{"compound": "hexagonal Y2O2S", "space_group": "#164", "system": "(01-11) surface", "method": "r2SCAN+rVV10", "ionization potential [eV]": 5.45}
{"compound": "pyrite-type CdO2", "system": "(100) surface", "method": "r²SCAN", "ionization potential [eV]": 4.84}